Simulation summary

formula & case & method & ground-state Bader charge of Si [e] & Δq$_{Bader}$(Si) relative to the pristine bulk [e] \\
\hline
beta-trisilicon tetranitride & O$_{\mathrm{i}}$, charge 0, atom: Si with 4 N at 1.74 to 1.87 Å and 1 O at 1.80 Å, 1.8 Å from the defect & DFT (r2SCAN) & 3.11 & 0.03 \\